Computed values

PBEsol on HSE06 geometries predicts that interstitial N in monoclinic ZrO2 (P21/c) (charge 0, spin 1/2, about C1 symmetry, nucleus: Zr with 7 O at 2.05 to 2.35 Å and 1 N at 2.74 Å, 2.74 Å from the atom with the most spin) (remark: this charge is never the stable one) has a ⁹¹Zr quadrupole coupling constant C$_{Q}$ of -40.6 MHz and a local spin population from Voronoi analysis of 0.010 electrons.

HSE06 gives a Si vacancy (V$_{Si}$) in zirconium(IV) silicate (ZrSiO$_{4}$) (I4$_{1}$/amd, No. 141) (charge -3, spin 1/2, about Cs symmetry, nucleus: Zr with 8 O at 1.98 to 2.41 Å, 2.15 Å from the atom with the most spin) (remark: this charge is never the stable one) a ⁹¹Zr quadrupole coupling constant C$_{Q}$ of 17.0 MHz, an electric field gradient asymmetry parameter of 0.30, a local spin population from Voronoi analysis of -0.006 electrons, an integrated p spin density inside the atomic PAW sphere of 0.001 electrons and a d-orbital spin population in the atom's PAW sphere of -0.007 electrons.

HSE06 predicts that Al on Hf's site next to a vacancy of O in HfZrO4 (Pc) (polar orthorhombic phase, Hf and Zr in alternate (001) planes, charge +2, spin 1/2, on the O site with 2 Hf and 2 Zr at a mean 2.19 Å, about C1 symmetry, nucleus: Zr with 6 O at 2.01 to 2.23 Å, 3.22 Å from the atom with the most spin) has a ⁹¹Zr quadrupole coupling constant C$_{Q}$ of -64.1 MHz, an electric field gradient asymmetry parameter of 0.51, a local spin population from Voronoi analysis of -0.005 electrons, a s-orbital spin population in the atom's PAW sphere of -0.001 electrons and a d-orbital spin population in the atom's PAW sphere of -0.003 electrons.